{"compound": "amorphous InGaZnO4 of low density (5.53 g/cm³)", "system": "O atom (bonded to 2 In, 1 Ga and 1 Zn at 1.89 to 2.23 Å), defect-free, quenched sample 2", "method": "DFT-r2SCAN", "remark": "such values missed their lab check; a learned potential made the glass; the sign means little, as η is near 1", "C_Q (e²qQ/h) of ¹⁷O [MHz]": 2.28, "electric field gradient asymmetry parameter": 0.93}